First-principles data

1. SnSi11 (No. 115), neutral antisite Sn on the Si sublattice (Sn_{Si}) (site 1 of 6), 24-site supercell: PBEsol mean outward shift of the defect site's first shell of neighbours 0.166 Å, largest shift of a host atom 0.172 Å
2. Ga2Al2AsSb3 (No. 160), neutral Sb vacancy (V_{Sb}) (site 3 of 3), 32-site supercell: PBEsol mean outward shift of the defect site's first shell of neighbours -0.236 Å, largest shift of a host atom 0.738 Å
3. Zr2WMoS8 (No. 156), neutral S vacancy (V_{S}) (site 4 of 8), 36-site supercell: PBE+D3(BJ) mean outward shift of the defect site's first shell of neighbours 0.032 Å, largest shift of a host atom 0.253 Å
4. IGZO (InGaZnO4) (No. 160), neutral antisite Ga on the In sublattice (Ga_{In}), 28-site supercell: PBEsol mean outward shift of the defect site's first shell of neighbours -0.124 Å, largest shift of a host atom 0.127 Å
5. AlB2-type manganese diboride, neutral B vacancy (V_{B}), 24-site supercell: r2SCAN mean outward shift of the defect site's first shell of neighbours -0.012 Å, largest shift of a host atom 0.035 Å
6. Mg2GeSiN4 (No. 7), neutral Si vacancy (V_{Si}), 32-site supercell: PBE mean outward shift of the defect site's first shell of neighbours 0.325 Å, largest shift of a host atom 0.397 Å
7. BiSb3Te6 (No. 8), neutral Sb vacancy (V_{Sb}) (site 1 of 3), 30-site supercell: PBE+D3(BJ) mean outward shift of the defect site's first shell of neighbours -0.064 Å, largest shift of a host atom 0.150 Å
8. ThTe2I2 (No. 12), neutral Th vacancy (V_{Th}), 30-site supercell: r²SCAN+D3(BJ) mean outward shift of the defect site's first shell of neighbours -0.205 Å, largest shift of a host atom 1.722 Å